Q: What does GGA-PBEsol give for θ-CuAl2 (211) twin boundary with Cl replacing Cu (solute concentration per unit boundary area: 1.36 nm⁻²) (remark: not checked against measurements; may include another fault beside the boundary)?
A: The most-stable-site segregation energy, bulk CuAl2 same-site reference, negative when bound is -0.74 eV.